Simulation summary

HSE run on c-Si, H_i-Se_Si pair (remark: shallow levels aren't counted) finished: most positive stable charge state = 1 e, min. stable charge state = 0 e
HSE run on monoclinic HfO2 [P21/c], La on Hf's site next to Lu on Hf's site (remark: the host may rearrange around La_Hf–Lu_Hf(+2); shallow levels aren't counted) finished: most positive stable charge state = 2 e
HSE run on 4H-SiC, C_i-C_Si pair (remark: shallow levels aren't counted) finished: most positive stable charge state = 2 e, min. stable charge state = -1 e